Computed values

otherwise hydrogen-terminated Si(110) surface, band of the Si-H stretch of SiH bonded to three Si (one mode per cell) at the reacting site before the step SiH2Cl2(g) → SiHCl2* + H* (at two bonded surface atoms (bare Ge and bare Ge)), 1.3 nm² per periodic cell
functional: r²SCAN+rVV10
harmonic wavenumber: 2143 cm-1
anharmonic wavenumber (Morse estimate): 2063 cm-1
harmonic wavenumber with D in place of H: 1541 cm-1

α-quartz SiO2(0001) with 9.7 F per nm², band of the Si-F stretch of F bonded to Si (the lower in wavenumber of 2 such; one mode per cell), 1.4 nm² per periodic cell
functional: r²SCAN+rVV10
remark: such values missed their lab check in r2SCAN+rVV10
harmonic wavenumber: 934 cm-1